DFT results

## Na₂PtH₄ (#139), n-type carriers
r2SCAN+SOC results
(PF/τ)_max (900 K, abs(S) ≥ 100 μV/K): 17 ×10¹⁰ W/(m K² s)